Relaxed structures from a DFT study of Os on W's site at the 1/2⟨111⟩ 71° mixed dislocation in W (Im-3m)

They can include metastable forms and reference structures, such as a clean host or a free molecule. Learned potentials proposed many of the starting structures, and made any amorphous part.

The defect in the dipole's cell (OsW608), relaxed in PBEsol with the first 420 atoms held:
609
Lattice="37.532 0 -0.4553 1.2473 31.2353 0.4388 0 0 8.1959" pbc="T T T"
W 36.922 8.81 -0.157
W 33.022 10.916 -0.154
W 36.726 13.341 -0.213
W 33.29 2.059 -0.055
W 29.279 4.149 -0.1
W 21.42 4.219 -0.142
W 37.208 4.397 -0.07
W 25.363 6.362 -0.116
W 33.159 6.452 -0.11
W 17.566 6.561 -0.118
W 29.231 8.595 -0.12
W 21.526 8.669 -0.101
W 25.385 10.83 -0.106
W 17.797 11.057 -0.054
W 29.192 13.066 -0.135
W 21.614 13.177 -0.065
W 37.399 0.061 0.01
W 13.908 8.953 -0.039
W 6.756 9.249 0.12
W 10.371 11.446 0.058
W 6.653 13.708 0.131
W 2.994 11.273 0.212
W 3.523 6.744 0.343
W 3.838 2.419 0.469
W 7.911 0.322 0.568
W 7.907 4.784 0.565
W 15.943 0.062 0.672
W 11.978 2.424 0.666
W 35.546 11.012 0.735
W 35.432 15.554 0.689
W 24.043 4.155 0.781
W 31.907 4.207 0.823
W 16.131 4.413 0.751
W 27.957 6.356 0.797
W 20.171 6.474 0.792
W 35.771 6.537 0.798
W 12.288 6.76 0.789
W 24.091 8.611 0.802
W 31.803 8.641 0.783
W 16.423 8.842 0.838
W 27.934 10.818 0.79
W 20.313 10.959 0.836
W 24.13 13.098 0.822
W 31.718 13.124 0.751
W 35.968 2.169 0.872
W 12.826 11.303 0.92
W 16.62 13.393 0.892
W 16.709 17.959 0.935
W 9.076 9.259 1.008
W 9.16 13.718 0.997
W 12.926 15.843 0.955
W 9.161 18.182 1.005
W 5.337 20.39 1.029
W 12.977 20.359 0.983
W 1.452 22.523 1.033
W 9.16 22.655 1.008
W 13.052 24.835 1.013
W 5.264 24.85 1.003
W 1.271 26.945 0.972
W 9.16 27.111 1.008
W 5.193 29.272 0.968
W 13.122 29.267 1.047
W 5.451 11.428 1.072
W 1.678 13.475 1.123
W 5.385 15.907 1.051
W 1.591 18.018 1.079
W 1.912 8.925 1.174
W 2.36 4.516 1.311
W 6.277 6.861 1.318
W 2.561 0.18 1.399
W 6.558 2.53 1.437
W 37.383 29.07 1.386
W 10.575 0.283 1.526
W 37.806 20.226 1.523
W 37.581 24.701 1.46
W 14.682 2.297 1.61
W 10.719 4.663 1.593
W 34.229 13.221 1.635
W 37.92 15.684 1.569
W 26.66 4.128 1.707
W 18.784 4.309 1.671
W 34.549 4.293 1.742
W 22.768 6.404 1.702
W 30.556 6.389 1.712
W 14.949 6.658 1.708
W 26.66 8.584 1.707
W 18.968 8.748 1.732
W 34.368 8.715 1.682
W 30.483 10.849 1.685
W 22.843 10.88 1.731
W 26.659 13.057 1.709
W 11.452 9.096 1.848
W 15.3 11.17 1.795
W 19.111 13.28 1.779
W 15.421 15.735 1.838
W 7.911 11.514 1.931
W 11.654 13.638 1.864
W 7.902 15.95 1.929
W 11.69 18.141 1.892
W 15.507 20.279 1.878
W 7.886 20.421 1.924
W 4.017 22.598 1.932
W 11.729 22.629 1.912
W 7.863 24.883 1.917
W 3.912 27.032 1.891
W 11.777 27.084 1.933
W 7.839 29.327 1.903
W 4.376 9.074 2.019
W 4.16 13.613 1.998
W 4.102 18.114 1.963
W 15.78 29.173 1.978
W 0.517 11.131 2.072
W 0.861 6.637 2.158
W 35.952 31.177 2.249
W 5.245 0.282 2.342
W 1.129 2.289 2.257
W 5.096 4.655 2.27
W 9.261 2.533 2.429
W 13.256 0.18 2.469
W 17.369 2.176 2.541
W 9.531 6.867 2.54
W 36.726 13.341 2.519
W 32.94 15.429 2.542
W 36.627 17.897 2.471
W 29.279 4.149 2.632
W 21.42 4.219 2.59
W 13.451 4.529 2.555
W 25.363 6.362 2.616
W 33.159 6.452 2.622
W 17.566 6.561 2.614
W 29.231 8.595 2.612
W 21.526 8.669 2.631
W 36.922 8.81 2.575
W 25.385 10.83 2.626
W 33.022 10.916 2.578
W 29.192 13.066 2.597
W 37.399 0.061 2.742
W 33.29 2.059 2.677
W 37.208 4.397 2.662
W 13.908 8.953 2.693
W 17.797 11.057 2.678
W 21.614 13.177 2.667
W 14.137 13.515 2.74
W 17.91 15.619 2.723
W 10.371 11.446 2.79
W 10.42 15.925 2.807
W 14.206 18.062 2.78
W 6.628 18.173 2.849
W 10.435 20.409 2.82
W 6.588 22.644 2.835
W 14.294 22.57 2.815
W 2.66 24.786 2.824
W 10.456 24.877 2.831
W 6.541 27.09 2.815
W 2.529 29.18 2.769
W 10.478 29.326 2.844
W 6.756 9.249 2.852
W 2.994 11.273 2.944
W 6.653 13.708 2.863
W 2.88 15.809 2.904
W 2.798 20.323 2.869
W 14.401 27.02 2.856
W 3.523 6.744 3.075
W 3.838 2.419 3.201
W 7.911 0.322 3.3
W 7.907 4.784 3.297
W 15.943 0.062 3.404
W 11.978 2.424 3.398
W 35.432 15.554 3.421
W 24.043 4.155 3.513
W 16.131 4.413 3.483
W 27.957 6.356 3.529
W 20.171 6.474 3.524
W 35.771 6.537 3.53
W 12.288 6.76 3.521
W 24.091 8.611 3.534
W 31.803 8.641 3.515
W 27.934 10.818 3.522
W 35.546 11.012 3.467
W 31.718 13.124 3.483
W 35.968 2.169 3.604
W 31.907 4.207 3.555
W 16.423 8.842 3.57
W 20.313 10.959 3.568
W 24.13 13.098 3.554
W 16.62 13.393 3.624
W 9.076 9.259 3.741
W 12.826 11.303 3.652
W 9.16 13.718 3.729
W 12.926 15.843 3.687
W 16.709 17.959 3.667
W 9.161 18.182 3.737
W 12.977 20.359 3.715
W 9.16 22.655 3.74
W 13.052 24.835 3.745
W 5.264 24.85 3.735
W 1.271 26.945 3.704
W 9.16 27.111 3.74
W 5.193 29.272 3.7
W 5.451 11.428 3.804
W 5.385 15.907 3.783
W 1.591 18.018 3.811
W 5.337 20.39 3.761
W 1.452 22.523 3.765
W 13.122 29.267 3.779
W 1.912 8.925 3.906
W 1.678 13.475 3.855
W 2.36 4.516 4.043
W 6.277 6.861 4.05
W 2.561 0.18 4.131
W 37.383 29.07 4.118
W 6.558 2.53 4.169
W 37.581 24.701 4.192
W 10.576 0.283 4.258
W 14.682 2.297 4.342
W 10.719 4.663 4.325
W 37.92 15.684 4.301
W 37.806 20.226 4.255
W 26.66 4.128 4.439
W 18.784 4.309 4.403
W 22.768 6.404 4.434
W 30.556 6.389 4.444
W 14.949 6.658 4.44
W 26.66 8.584 4.439
W 34.368 8.715 4.414
W 30.483 10.849 4.417
W 26.659 13.057 4.441
W 34.229 13.221 4.367
W 34.549 4.293 4.474
W 18.968 8.748 4.464
W 22.843 10.88 4.463
W 15.3 11.17 4.526
W 19.111 13.28 4.511
W 11.452 9.096 4.58
W 11.655 13.638 4.596
W 15.421 15.735 4.57
W 11.69 18.141 4.624
W 15.507 20.279 4.61
W 11.729 22.629 4.644
W 7.863 24.883 4.649
W 3.912 27.032 4.623
W 7.839 29.327 4.635
W 7.911 11.514 4.663
W 4.16 13.613 4.73
W 7.902 15.95 4.661
W 4.102 18.114 4.695
W 7.886 20.421 4.656
W 4.017 22.598 4.664
W 11.777 27.084 4.665
W 15.78 29.173 4.71
W 4.376 9.074 4.751
W 0.517 11.131 4.804
W 0.861 6.637 4.89
W 1.129 2.289 4.989
W 5.096 4.655 5.002
W 35.952 31.177 4.981
W 5.245 0.282 5.074
W 13.256 0.18 5.201
W 9.261 2.533 5.161
W 36.627 17.897 5.203
W 17.369 2.176 5.273
W 21.42 4.219 5.322
W 13.451 4.529 5.287
W 25.363 6.362 5.348
W 17.566 6.561 5.346
W 9.53 6.866 5.272
W 29.231 8.595 5.344
W 36.922 8.81 5.307
W 33.022 10.916 5.31
W 29.192 13.066 5.329
W 36.726 13.341 5.251
W 32.94 15.429 5.274
W 33.29 2.059 5.409
W 29.279 4.149 5.364
W 37.207 4.397 5.394
W 33.159 6.452 5.354
W 21.526 8.669 5.363
W 13.908 8.953 5.425
W 25.385 10.83 5.358
W 17.797 11.057 5.41
W 21.614 13.177 5.399
W 37.399 0.061 5.474
W 10.371 11.446 5.522
W 14.137 13.515 5.472
W 17.91 15.619 5.455
W 10.42 15.925 5.539
W 14.206 18.062 5.511
W 14.294 22.57 5.547
W 6.541 27.09 5.547
W 2.529 29.18 5.501
W 6.756 9.249 5.584
W 6.653 13.708 5.595
W 2.88 15.809 5.636
W 6.628 18.173 5.581
W 2.798 20.323 5.601
W 10.435 20.409 5.552
W 6.588 22.644 5.567
W 2.66 24.786 5.556
W 10.456 24.877 5.563
W 14.401 27.02 5.588
W 10.478 29.326 5.576
W 2.994 11.273 5.676
W 3.523 6.744 5.807
W 3.838 2.419 5.933
W 7.911 0.322 6.032
W 7.907 4.784 6.029
W 15.943 0.062 6.136
W 11.978 2.424 6.13
W 24.043 4.155 6.245
W 16.131 4.413 6.215
W 31.803 8.641 6.246
W 35.546 11.012 6.199
W 31.718 13.124 6.215
W 35.432 15.554 6.153
W 35.968 2.169 6.336
W 31.907 4.207 6.287
W 27.957 6.356 6.261
W 20.171 6.474 6.256
W 35.771 6.537 6.262
W 12.288 6.76 6.253
W 24.091 8.611 6.266
W 16.423 8.842 6.302
W 27.934 10.818 6.254
W 20.313 10.959 6.3
W 24.13 13.098 6.286
W 12.826 11.303 6.384
W 16.62 13.393 6.356
W 12.926 15.843 6.419
W 16.709 17.959 6.399
W 12.977 20.359 6.447
W 1.271 26.945 6.436
W 5.193 29.272 6.432
W 9.076 9.26 6.472
W 5.451 11.428 6.536
W 9.16 13.718 6.46
W 5.385 15.907 6.515
W 1.591 18.018 6.543
W 9.161 18.182 6.469
W 5.337 20.39 6.493
W 1.452 22.523 6.497
W 9.16 22.655 6.472
W 13.052 24.835 6.477
W 5.264 24.85 6.467
W 9.16 27.111 6.472
W 13.122 29.267 6.511
W 1.912 8.925 6.638
W 1.678 13.475 6.587
W 2.36 4.516 6.775
W 6.277 6.861 6.782
W 2.561 0.18 6.863
W 6.558 2.53 6.901
W 37.581 24.701 6.924
W 37.383 29.07 6.85
W 10.575 0.283 6.99
W 37.92 15.684 7.033
W 37.806 20.226 6.987
W 14.682 2.297 7.074
W 18.784 4.309 7.135
W 10.719 4.663 7.057
W 34.368 8.715 7.146
W 30.483 10.849 7.149
W 34.229 13.221 7.099
W 26.66 4.128 7.171
W 34.549 4.293 7.206
W 22.768 6.404 7.166
W 30.556 6.389 7.176
W 14.949 6.658 7.172
W 26.66 8.584 7.171
W 18.968 8.748 7.196
W 22.843 10.88 7.195
W 26.659 13.057 7.173
W 19.111 13.28 7.243
W 11.452 9.096 7.312
W 15.3 11.17 7.259
W 11.654 13.638 7.328
W 15.421 15.735 7.302
W 15.507 20.279 7.342
W 7.911 11.514 7.395
W 7.902 15.95 7.393
W 4.102 18.114 7.427
W 11.69 18.141 7.356
W 7.886 20.421 7.388
W 4.017 22.598 7.396
W 11.729 22.629 7.376
W 7.863 24.883 7.381
W 3.912 27.032 7.355
W 11.777 27.084 7.397
W 15.78 29.173 7.442
W 7.839 29.327 7.367
W 4.376 9.074 7.483
W 0.517 11.131 7.536
W 4.16 13.613 7.462
W 0.861 6.637 7.622
W 1.129 2.289 7.721
W 5.096 4.655 7.734
W 35.952 31.177 7.713
W 5.245 0.282 7.806
W 13.256 0.18 7.933
W 9.261 2.532 7.893
W 36.627 17.897 7.935
W 17.369 2.176 8.005
W 13.451 4.529 8.019
W 9.531 6.866 8.004
W 32.94 15.429 8.006
W 14.137 13.515 8.204
W 17.91 15.619 8.187
W 14.206 18.062 8.244
W 2.529 29.18 8.234
W 10.42 15.925 8.271
W 6.628 18.173 8.313
W 2.798 20.323 8.333
W 10.435 20.409 8.284
W 6.588 22.644 8.299
W 14.294 22.57 8.279
W 2.66 24.786 8.288
W 10.456 24.877 8.295
W 14.401 27.02 8.32
W 6.541 27.09 8.279
W 10.478 29.326 8.308
W 2.88 15.809 8.368
W 25.342 1.913 -0.125
W 22.389 26.695 0.174
Os 26.397 24.45 0.267
W 26.567 28.698 0.303
W 22.567 31.055 0.252
W 30.577 30.96 0.378
W 30.729 26.586 0.452
W 34.692 28.951 0.459
W 35.301 20.108 0.641
W 34.961 24.602 0.557
W 20.042 2.063 0.739
W 31.658 17.629 0.714
W 31.431 22.168 0.688
W 27.98 1.912 0.814
W 27.918 15.292 0.783
W 24.166 17.6 0.844
W 27.894 19.747 0.776
W 24.35 22.13 0.839
W 20.399 15.502 0.874
W 20.516 20.065 0.916
W 16.852 22.492 0.982
W 20.888 24.577 1.007
W 17.04 26.93 1.045
W 21.146 28.934 1.113
W 25.109 26.579 1.158
W 25.248 30.955 1.199
W 29.266 28.709 1.285
W 33.26 31.06 1.318
W 29.567 24.366 1.415
W 33.462 26.724 1.406
W 33.902 22.315 1.537
W 34.14 17.765 1.59
W 30.361 19.814 1.638
W 22.698 1.97 1.672
W 30.628 1.968 1.748
W 30.435 15.334 1.661
W 26.659 17.528 1.71
W 26.733 22.036 1.691
W 22.895 15.394 1.757
W 19.199 17.844 1.82
W 22.989 19.929 1.786
W 19.397 22.395 1.872
W 23.56 24.473 1.938
W 15.651 24.766 1.923
W 19.697 26.822 1.968
W 19.88 31.173 2.047
W 23.846 28.815 2.066
W 27.929 26.46 2.17
W 27.912 30.917 2.154
W 36.146 26.841 2.331
W 31.984 28.822 2.25
W 36.429 22.428 2.415
W 32.303 24.495 2.374
W 32.82 19.969 2.499
W 25.342 1.912 2.607
W 25.401 15.315 2.636
W 29.163 17.538 2.578
W 25.445 19.802 2.643
W 29.048 21.993 2.59
W 21.682 17.719 2.701
W 21.91 22.28 2.742
W 18.022 20.182 2.766
W 18.26 24.678 2.832
W 22.381 26.7 2.908
W 18.455 29.061 2.908
W 26.313 24.398 2.963
W 26.568 28.705 3.035
W 22.568 31.052 2.985
W 30.576 30.96 3.109
W 30.728 26.584 3.183
W 34.693 28.951 3.19
W 34.96 24.601 3.289
W 31.657 17.629 3.446
W 35.301 20.108 3.373
W 31.432 22.169 3.421
W 27.981 1.912 3.547
W 20.041 2.064 3.471
W 27.918 15.293 3.515
W 27.899 19.736 3.506
W 20.399 15.502 3.606
W 24.166 17.601 3.576
W 20.517 20.065 3.648
W 24.362 22.137 3.576
W 16.852 22.492 3.713
W 20.882 24.577 3.739
W 17.04 26.929 3.777
W 21.147 28.934 3.848
W 25.113 26.571 3.882
W 25.247 30.954 3.931
W 29.267 28.709 4.018
W 29.558 24.375 4.143
W 33.463 26.723 4.139
W 33.259 31.06 4.05
W 34.14 17.765 4.321
W 33.904 22.314 4.269
W 22.699 1.969 4.403
W 30.434 15.334 4.393
W 26.66 17.525 4.443
W 30.362 19.816 4.37
W 26.727 21.986 4.431
W 30.627 1.968 4.48
W 22.895 15.395 4.488
W 22.988 19.924 4.515
W 19.199 17.844 4.552
W 19.393 22.395 4.604
W 23.548 24.471 4.677
W 15.652 24.766 4.655
W 19.695 26.822 4.7
W 23.853 28.805 4.803
W 19.881 31.173 4.778
W 27.928 26.454 4.908
W 27.911 30.917 4.887
W 31.985 28.822 4.981
W 36.428 22.428 5.147
W 32.301 24.495 5.108
W 36.145 26.841 5.062
W 32.82 19.968 5.232
W 25.342 1.913 5.339
W 29.163 17.538 5.311
W 29.046 21.994 5.326
W 25.401 15.315 5.368
W 21.682 17.718 5.434
W 25.448 19.794 5.38
W 18.021 20.182 5.498
W 21.899 22.278 5.474
W 18.258 24.677 5.565
W 22.388 26.694 5.646
W 18.455 29.06 5.641
W 26.319 24.374 5.675
W 22.567 31.055 5.717
W 26.567 28.704 5.766
W 30.576 30.957 5.841
W 30.731 26.585 5.917
W 34.692 28.951 5.922
W 34.96 24.601 6.021
W 35.301 20.108 6.105
W 20.041 2.064 6.203
W 27.919 15.292 6.247
W 31.658 17.629 6.178
W 27.9 19.735 6.243
W 31.436 22.168 6.151
W 27.981 1.912 6.278
W 20.399 15.502 6.338
W 24.166 17.599 6.308
W 24.338 22.103 6.293
W 20.515 20.063 6.379
W 16.852 22.491 6.445
W 20.876 24.577 6.472
W 17.04 26.929 6.509
W 25.134 26.561 6.629
W 21.147 28.934 6.578
W 29.269 28.716 6.749
W 25.248 30.954 6.664
W 33.26 31.061 6.781
W 29.56 24.371 6.878
W 33.463 26.723 6.871
W 33.903 22.314 7.002
W 22.699 1.969 7.135
W 30.434 15.335 7.125
W 34.14 17.764 7.054
W 30.36 19.818 7.103
W 30.626 1.967 7.212
W 22.894 15.394 7.22
W 26.659 17.527 7.178
W 22.985 19.921 7.25
W 26.698 22.05 7.174
W 19.199 17.844 7.285
W 19.395 22.394 7.338
W 23.579 24.457 7.402
W 15.652 24.766 7.387
W 19.699 26.822 7.433
W 23.851 28.809 7.531
W 19.88 31.173 7.511
W 27.939 26.45 7.635
W 27.91 30.918 7.619
W 31.985 28.822 7.714
W 32.3 24.495 7.838
W 36.145 26.841 7.794
W 36.429 22.428 7.88
W 29.164 17.537 8.044
W 32.82 19.969 7.964
W 29.046 21.987 8.048
W 25.401 15.315 8.1
W 25.447 19.807 8.109
W 21.682 17.718 8.167
W 18.022 20.181 8.23
W 21.905 22.278 8.205
W 18.257 24.678 8.297
W 18.456 29.06 8.372
